According to ωB97X-D3(BJ), the reactant complex of the gas-phase protolysis RuOF4 + (CH3)3CNH2 → RuO((CH3)3CNH)F3 + HF (singlet spin state) has a Ru-F distance (bond that the reaction breaks) of 1.87 Å, a Ru-F Mayer bond order (bond that the reaction breaks) of 0.78, a H-N distance (bond that the reaction breaks) of 1.02 Å, a H-N Mayer bond order (bond that the reaction breaks) of 0.94, a Ru-N distance (bond that the reaction forms) of 2.13 Å and a Ru-N Mayer bond order (bond that the reaction forms) of 0.60.